First-principles data

[WC] LaCoGa3 (I4mm, tetragonal) (remark: doubtful: it includes the strain energy of another functional's geometry): E_f = -0.52 eV atom⁻¹
[WC] Rb3OI (Pm-3m, cubic): E_f = -1.27 eV atom⁻¹
[mBEEF] NbVB4 (Pmmm, orthorhombic), superlattice with 1/1 periodicity: E_f = -0.68 eV atom⁻¹
[PBEsol] TiSiO4 (Pmc21): E_f = -2.90 eV atom⁻¹